DFT results

When the reaction Mo(C6H6)2* → Mo(cyclo[CCHCHCHCHCH])(C6H6)* + H* on Mo(110) precovered with 4.6 O per nm² (1.75 nm² cell) is calculated with rev-vdW-DF2 (remark: this method missed its lab check on clean surfaces' barriers), the transition-state energy relative to the adsorbed reactant is 0.72 eV and the transition-state destabilisation relative to the clean surface, both energies referenced to the gas (positive = less stable) is 0.21 eV.
When decomposition of adsorbed Sc(C2H5)Cl2 to adsorbed ScCl2 and adsorbed C2H5 on Al/Sc-terminated Al3Sc(111) is calculated with RPBE//rev-vdW-DF2 (remark: a stray imaginary mode, so a lower structure may lie near), the transition-state energy relative to the adsorbed reactant is 0.61 eV.
When the reaction SiBrI* → SiBr* + I* on Si/Ti-terminated C54-TiSi2(131) (axes a < b < c) is calculated with RPBE//rev-vdW-DF2 (remark: a bond is so stretched that an adsorbate may be little more than its pieces; a lower path, on which other bonds change too, may exist; the barrier may be far too high, as the path may not begin at the reactant's lowest pose; the path may not begin at the reactant's pose), the transition-state energy relative to the adsorbed reactant is 1.00 eV.
When SiCl3CH3(ads) → SiCl2CH3(ads) + Cl(ads) on the W(110) surface is calculated with rev-vdW-DF2 (remark: this method missed its lab check), the transition-state energy relative to the adsorbed reactant is 0.17 eV and the apparent activation barrier, referenced to the gas-phase reactant is -0.47 eV.
When the CH2CH* → C2H2* + H* step on the Ni-terminated δ-Ni2Si(100) slab (axes b < a < c) is calculated with rev-vdW-DF2 (remark: this method missed its lab check), the transition-state energy relative to the adsorbed reactant is 1.03 eV.
When the reaction cyclo[CH(SiI3)CHCHCHCH]* → (Cp)* + SiI3* on Ru/Si-terminated CsCl-type RuSi(110) is calculated with optB88-vdW//rev-vdW-DF2 (remark: the same calculation in rev-vdW-DF2 missed its lab check), the transition-state energy relative to the adsorbed reactant is 0.70 eV and the apparent activation barrier, referenced to the gas-phase reactant is -0.85 eV.
When Ru(c-CCHCHCHCHCH)* → Ru* + c-CCHCHCHCHCH* on Ru(0001) is calculated with RPBE//rev-vdW-DF2, the transition-state energy relative to the adsorbed reactant is 0.38 eV.
We ran optB88-vdW//rev-vdW-DF2 on C2H5 dissociation into CH3 and CH2 on the Al-terminated (110) surface of γ-TiAl (remark: the same calculation in rev-vdW-DF2 missed its lab check) and found that its transition-state energy relative to the adsorbed reactant is 1.25 eV.
We ran optB88-vdW//rev-vdW-DF2 on the MoSi2(10-11) surface reaction SiCl2CH3* → SiClCH3* + Cl* (hexagonal crystal structure, Si-terminated slab) (remark: the same calculation in rev-vdW-DF2 missed its lab check) and found that its transition-state energy relative to the adsorbed reactant is 0.24 eV.
When the reaction HCl* → Cl* + H* on Rh(111) precovered with 7.0 Cl per nm² (1.01 nm² cell) is calculated with RPBE//rev-vdW-DF2, the transition-state energy relative to the adsorbed reactant is 0.81 eV and the reverse reaction barrier with respect to separately adsorbed products is 0.57 eV.
When the dissociation of cyclo[CCCH2CHCHCHCHCH]* into cyclo[CCCHCHCHCHCHCH]* and H* on the Si-terminated IrSi(011) surface (axes b < a < c) is calculated with r2SCAN+rVV10//rev-vdW-DF2 (remark: the same calculation in rev-vdW-DF2 missed its lab check; the barrier may be far too high, as the path may not begin at the reactant's lowest pose), the transition-state energy relative to the adsorbed reactant is 1.50 eV.
We ran RPBE//rev-vdW-DF2 on the reaction chain-C6* → CCCCC* + C* on Co/Si-terminated CoSi(100) (chain-C6: a chain of bare carbon atoms) (remark: the barrier may be far too high, as the path may not begin at the reactant's lowest pose) and found that its transition-state energy relative to the adsorbed reactant is 2.04 eV.
When the reaction Al(N(CH3)2)2(EtCp)* → Al(N(CH3)2)2* + (EtCp)* on Al/Ir-terminated IrAl(110) is calculated with r2SCAN+rVV10//rev-vdW-DF2 (remark: the same calculation in rev-vdW-DF2 missed its lab check), the transition-state energy relative to the adsorbed reactant is 0.81 eV and the apparent activation barrier, referenced to the gas-phase reactant is -3.38 eV.
When B–N bond cleavage in adsorbed BN, leaving B* and N*, on CoSi2(111) with Si termination is calculated with RPBE//rev-vdW-DF2 (remark: the saddle has no imaginary mode on a rigid slab), the transition-state energy relative to the adsorbed reactant is 1.73 eV.
We ran RPBE//rev-vdW-DF2 on the reaction cyclo[C(CH3)CH2CH2CHCH]* → MeCpH* + H* on Si-terminated PtSi(011) (axes b < a < c) (MeCpH: 1-methylcyclopentadiene) and found that its transition-state energy relative to the adsorbed reactant is 0.99 eV.
We ran RPBE//rev-vdW-DF2 on CH2N(ad) → CH2(ad) + N(ad) on β-Mo2N(001) (Mo/N-terminated) and found that its transition-state energy relative to the adsorbed reactant is 1.26 eV.
When decomposition of adsorbed Hf(NH2)Cl3 to adsorbed HfCl3 and adsorbed NH2 on Hf/N-terminated HfN(100) is calculated with RPBE//rev-vdW-DF2 (remark: the program warned about an electronic state), the transition-state energy relative to the adsorbed reactant is 1.56 eV.
When the reaction CH2NH* → CHNH* + H* on Si-terminated NiSi2(111) is calculated with rev-vdW-DF2 (remark: this method missed its lab check), the transition-state energy relative to the adsorbed reactant is 0.93 eV and the apparent activation barrier, referenced to the gas-phase reactant is -0.49 eV.
When the decomposition of adsorbed Al(Me-amd)I to adsorbed AlI and adsorbed Me-amd on CoAl(110) terminated by both Al and Co (Me-amd: N,N'-dimethylacetamidinate) is calculated with RPBE//rev-vdW-DF2 (remark: a bond is so stretched that an adsorbate may be little more than its pieces; the barrier may be far too high, as the path may not begin at the reactant's lowest pose), the transition-state energy relative to the adsorbed reactant is 1.39 eV.
When the reaction Cu(acac)2* → Cu(acac)* + acac* on Al-terminated θ-CuAl2(001) precovered with 1.1 acac per nm² (1.83 nm² cell, acac: acetylacetonate) is calculated with rev-vdW-DF2 (remark: this method missed its lab check on clean surfaces' barriers; it may split as it lands; the barrier may be far too high, as the path may not begin at the reactant's lowest pose; the surface itself rearranges), the transition-state energy relative to the adsorbed reactant is 1.22 eV.
We ran rev-vdW-DF2 on BH3(ads) → BH2(ads) + H(ads) on the Ni(111) surface (remark: this method missed its lab check) and found that its transition-state energy relative to the adsorbed reactant is 0.24 eV and its apparent activation barrier, referenced to the gas-phase reactant is -2.05 eV.
When SiH2Br_ads → SiH2_ads + Br_ads on silicon-terminated TaSi2(10-12) is calculated with r2SCAN+rVV10//rev-vdW-DF2 (remark: the same calculation in rev-vdW-DF2 missed its lab check), the transition-state energy relative to the adsorbed reactant is 0.24 eV.
When the step c-[CH(O)CH2CH2CHCHCH2CH2CH](ad) → cod(ad) + O(ad) on the (211) facet of Ir (cod: 1,5-cyclooctadiene) is calculated with RPBE//rev-vdW-DF2, the transition-state energy relative to the adsorbed reactant is 0.97 eV.
When HCHO_ads → HCO_ads + H_ads on aluminum-terminated Al3Ti(110) is calculated with rev-vdW-DF2 (remark: this method missed its lab check), the transition-state energy relative to the adsorbed reactant is 0.84 eV and the apparent activation barrier, referenced to the gas-phase reactant is -0.76 eV.